First-principles data

With DFT-HSE06, we obtain for the complex formed by substitutional Y on the Hf site and substitutional F on the O site in monoclinic HfO<sub>2</sub> in P2<sub>1</sub>/c, #14 (charge +1, spin 1/2, on the O site with 3 Hf at a mean 2.08 Å, about C1 symmetry, nucleus: Hf with 7 O at 2.04 to 2.24 Å, 2.15 Å from the atom with the most spin) (remark: the isotropic part lacks core polarization) a principal component of A(¹⁷⁷Hf) with the smallest absolute value of -16.0 MHz, a ¹⁷⁷Hf A-tensor eigenvalue of intermediate magnitude of -16.7 MHz and a hafnium-177 hyperfine interaction tensor eigenvalue farthest from zero of -18.5 MHz.